First-principles data

Crystal & Symmetry & System & Method & Result \\
\hline
In$_6$GaP$_4$As$_3$ & Cm & neutral As-on-In antisite (AsIn) (site 5 of 6), supercell size: 42 atoms & r²SCAN & mean outward NN displacement Δr around the defect -0.006 Å; max. displacement of host atoms 0.077 Å \\
CoGa$_2$Al$_6$ & P-62m & - & r²SCAN & mean atomic volume 15.6 Å³ per atom \\